Zr<sub>2</sub>MgNa<sub>2</sub>Se<sub>6</sub> (No. 12) by r²SCAN+rVV10 => distance to the next valence band 0.00 eV
PtSrBr<sub>4</sub> (No. 119) by r²SCAN+rVV10 => distance to the next valence band 0.00 eV